Computed values

crystal; symmetry; theory; electron density of states mass [m_e]; effective density of conduction states at 300 K [per cm³]; distance to the next conduction band [eV]; hole mass [m_e]; hole density of states mass [m_e]; effective density of valence states at 300 K [per cm³]
Cd3PCl3; #164; r2SCAN+rVV10; 0.28; 3.7e+18; 1.34; 22; 21; 2.5e+21